Computed values

crystal	symmetry	system	method	remark	substitution energy [eV]
Cs2VF6	Fm-3m	Sb substituting for V, 1 in 4	r²SCAN+rVV10	doubtful: the run may have ended in a false, metastable or unconverged electronic or spin state	3.19